First-principles data

compound  system  theory  remark  segregation energy from a substitutional site in bulk IrAl (negative if bound) (most stable site) [eV]
P substituting for Al at the coincidence interface of IrAl(110) with Ta-terminated WC-type TaN(0001)  areal solute density 1/1.14 nm⁻², commensurate 9:16 surface cells, θ = 5.9°, ε(TaN) = -0.4%, -4.2%  GGA-PBEsol  not checked against measurements; an idealized interface, with no sites tried inside the TaN  -1.94
Ta substituting for Ir at the Σ5 (310)[001] symmetric tilt grain boundary in CsCl-type IrAl  one solute atom per 0.85 nm²  RPBE  not checked against measurements  -1.88